First-principles data

1. reaction (CH3)2NNH2* → N(CH3)2* + NH2* on Rh(111) precovered with 1.3 hfac per nm², 1.57 nm² cell, hfac: hexafluoroacetylacetonate: r2SCAN+rVV10//rev-vdW-DF2 (remark: the same calculation in rev-vdW-DF2 missed its lab check on clean surfaces' barriers; any barrier to entering the layer is left out; the slab's lower magnetic state isn't used) apparent activation energy relative to the gas-phase reactant -1.76 eV
2. the reaction CoCp(CO)2* → Co(CO)2* + (Cp)* on Co/Si-terminated CoSi(100) precovered with 14.1 Si per nm², 1.56 nm² cell: RPBE//rev-vdW-DF2 (remark: the barrier may be too high, as the path starts above the reactants' lowest state; the surface itself rearranges; DFT didn't follow the whole path) apparent activation energy relative to the gas-phase reactant 0.55 eV
3. dissociation of adsorbed MoO2Br2 into adsorbed MoO2Br and Br on Al-precovered Mo(110) (14.3 Al atoms per nm²), simulation cell of 1.12 nm² in the surface plane: rev-vdW-DF2 (remark: this method missed its lab check on clean surfaces' barriers) apparent activation energy relative to the gas-phase reactant -3.56 eV, ΔE_a,app (covered − clean), with gas-phase reference states 1.62 eV
4. Si3H8(ads) → SiH3SiH2SiH2(ads) + H(ads) on C54 TiSi2(111) (Si termination, CH3CH(CH3)O precoverage 4.4 nm⁻²), simulation cell of 1.36 nm² in the surface plane: rev-vdW-DF2 (remark: this method missed its lab check on clean surfaces' barriers; the layer has a lower arrangement that the search missed; the saddle has no imaginary mode on a rigid slab; the surface itself rearranges; counts from the reactant's rearranged layer; the top may be too high, as its layer is in a higher form than the reactant's; the search may have missed a lower arrangement of the layer; the barrier may be too low, as DFT didn't follow the whole path) apparent activation energy relative to the gas-phase reactant 1.67 eV